Calculated properties

Calculations on the W-Al compound WAl (P4/mmm, #123) with AM05 yield a lowest optical phonon at the zone centre (negative if imaginary) of 196.5 cm⁻¹.
Calculations on YCuSTe (R-3m) with HSE12 yield a lowest optical phonon at the zone centre (negative if imaginary) of 30.88 cm⁻¹.
Calculations on NbZr5C6 (niobium zirconium carbide) (P-3m1, #164) with PET-OMAD-S (machine-learned potential) yield a lowest optical phonon at the zone centre (negative if imaginary) of 95.16 cm⁻¹.
Calculations on InCu2BTe2Se2 (P1, #1) with HSE06 yield a lowest optical phonon at the zone centre (negative if imaginary) of 55.89 cm⁻¹.
Calculations on TiSnPtSe6 (titanium tin platinum selenide) (P312, #149) with optB88-vdW yield a lowest optical phonon at the zone centre (negative if imaginary) of -89.07 cm⁻¹.
Calculations on Cu2NiSiSe2Te2 (C2) with PET-OMat-S (machine-learned potential) yield a lowest optical phonon at the zone centre (negative if imaginary) of 62.43 cm⁻¹.
With PBEsol, we obtain for In2Al3Sb5 (indium aluminum antimonide) (R3m, #160) a lowest optical phonon at the zone centre (negative if imaginary) of 27.15 cm⁻¹.
Calculations on K4SiGeP4 (I222, #23) with r2SCAN yield a lowest optical phonon at the zone centre (negative if imaginary) of 80.24 cm⁻¹, a mean electronic relative permittivity of 5.179 and a long-wavelength refractive index (mean over directions) of 2.276.
With PBEsol, we obtain for the Hf-Ir-Ga compound HfIr2Ga (I4/mmm, #139) (ε_biax = -0.8% in the (001) plane) a lowest optical phonon at the zone centre (negative if imaginary) of 123.3 cm⁻¹.
Calculations on CdGeN2 (R-3m, #166) with r2SCAN yield a lowest optical phonon at the zone centre (negative if imaginary) of 84.06 cm⁻¹.
Calculations on MgSb2 (magnesium antimonide) (Immm, #71) with PET-MAD-S 1.6 (machine-learned potential) yield a lowest optical phonon at the zone centre (negative if imaginary) of -61.31 cm⁻¹.
With HSE03, we obtain for Pd4S (P-421c) (+3.6% uniaxial strain along [100]) a lowest optical phonon at the zone centre (negative if imaginary) of 38.25 cm⁻¹.
With LDA, we obtain for Sr3AlO (Pm-3m) a lowest optical phonon at the zone centre (negative if imaginary) of 81.36 cm⁻¹.
With PBEsol, we obtain for Ba2AlTaO6 (barium aluminum tantalum oxide) (Fm-3m, #225) (in the Sr2AlTaO6 lattice) a lowest optical phonon at the zone centre (negative if imaginary) of 150.6 cm⁻¹, a mean electronic relative permittivity of 4.750, a long-wavelength refractive index (mean over directions) of 2.180 and a birefringence (extraordinary less ordinary index) of 0.000.
With r2SCAN, we obtain for TaRuPtPd (Pmmm) (remark: doubtful: differences from other cells or methods may come from unequal k-meshes, smearings or other settings) a lowest optical phonon at the zone centre (negative if imaginary) of 96.46 cm⁻¹.
With PBEsol, we obtain for the Mg-Ag-Al compound MgAg2Al2 (C2/m, #12) (pressure: 1.5 GPa) a lowest optical phonon at the zone centre (negative if imaginary) of 69.42 cm⁻¹.
Calculations on the Ni-Cu-Mg compound NiCu3Mg2 (P-3m1, #164) (in the NiCu3Al2 lattice) with r2SCAN yield a lowest optical phonon at the zone centre (negative if imaginary) of 59.93 cm⁻¹.
With PET-MAD-S 1.6 (machine-learned potential), we obtain for Ga2In2PSb3 (P3m1, #156) a lowest optical phonon at the zone centre (negative if imaginary) of 29.41 cm⁻¹.
With PET-OMat-S (machine-learned potential), we obtain for velikite (SnHgCu2S4) (uniaxial [110] strain of -2%) a lowest optical phonon at the zone centre (negative if imaginary) of 43.62 cm⁻¹.
Calculations on V2Zr4CN5 (P3m1, #156) with PBEsol yield a lowest optical phonon at the zone centre (negative if imaginary) of 68.26 cm⁻¹.
With HSE06, we obtain for Heusler TiFe2Sn (Fm-3m) a lowest optical phonon at the zone centre (negative if imaginary) of 241.5 cm⁻¹.
Calculations on CdSnSe2 (P4/mmm) with PBEsol yield a lowest optical phonon at the zone centre (negative if imaginary) of 40.51 cm⁻¹.
With PET-OMat-S (machine-learned potential), we obtain for CdBeSeTe (P3m1) a lowest optical phonon at the zone centre (negative if imaginary) of 23.62 cm⁻¹.
Calculations on 2H-AlAgO2 (uniaxial [0001] strain of +3%) with PBEsol yield a lowest optical phonon at the zone centre (negative if imaginary) of 59.89 cm⁻¹, a mean electronic relative permittivity of 6.125, a long-wavelength refractive index (mean over directions) of 2.475 and a birefringence (extraordinary less ordinary index) of -0.058.